| Compound | Space group | Theory | Electron Fröhlich coupling constant | Electron-polaron binding energy E_b [meV] | Polaron mass for electrons [m0] | Dimensionless Fröhlich hole–phonon coupling constant | E_b (hole polaron) [meV] | h⁺ polaron eff. mass [m0] |
|---|---|---|---|---|---|---|---|---|
| La1 P1 S1 Sr1 | R3m, No. 160 | r2SCAN+rVV10 and r2SCAN | 1.10 | 40 | 0.48 | 1.57 | 57 | 1.2 |